DFT results

Nb2Cu, (101) film, about 8 Å thick, with Li for the outermost Cu by PBEsol => theoretical band gap 0.0 eV
orthorhombic PdNbSi [Pnma], point defect Pb$_{Nb}$, with 25% lead by rVV10 => density of states within about 0.4 eV of the Fermi energy 0.549 states/eV per atom
Al3P2Sb [I-4m2] by DD-RSH-CAM => theoretical widest band gap in the vicinity of the Fermi level 1.710 eV, theoretical occupied-unoccupied gap 1.710 eV
Pd3B [Pnma], Au substituting for Pd (14-fold site), 1 in 24 by PBEsol => substitution energy E$_{sub}$ 0.5 eV